At the LAK on r²SCAN geometries level, an In atom (neighbours O at 2.10, 2.13, 2.14 and 2.19 Å; H at 1.83 Å; nearest metal Zn at 2.99 Å; 1.83 Å from the defect) at an O vacancy holding two H (charge +2; as one H on metal and a hydroxyl; the missing O was bonded to 2 In and 2 Zn; nearest metals In at 1.9 Å, In at 2.1 Å, Zn at 2.4 Å, Zn at 3.1 Å and Ga at 3.6 Å) in amorphous InGaZnO4 of low density (5.53 g/cm³) (remark: such values missed their lab check, which had only other elements; a learned potential made the glass) shows a quadrupole coupling constant C_Q of ¹¹⁵In of 102 MHz and a quadrupolar asymmetry parameter ηQ of 0.85.
At the r²SCAN level, an In atom (with a share of the trapped electrons; neighbours O at 2.13, 2.17, 2.39 and 2.42 Å; nearest metal Zn at 2.63 Å; 2.0 Å from the defect) at an O vacancy (charge 0; the missing O was bonded to 3 In and 1 Zn; nearest metals Zn at 1.5 Å, In at 2.0 Å, In at 2.4 Å, In at 2.7 Å and In at 3.4 Å) in amorphous In-Ga-Zn oxide (In:Ga:Zn = 3:1:2) (remark: such values missed their lab check, which had only other elements; a learned potential made the glass; includes a lasting rearrangement of the glass) shows a quadrupole coupling constant C_Q of ¹¹⁵In of -341 MHz and a quadrupolar asymmetry parameter ηQ of 0.55.